First-principles data

## AsCo₂MgP (space group Cm)
HISS results
average DOS within approximately ±0.4 eV of the Fermi level: 0.286 states/eV per atom

## ordered Mg₀.₂₅Cd₀.₂₅Zn₀.₅Te (space group I4̄m2)
r²SCAN results
volume per atom: 26 A^3/atom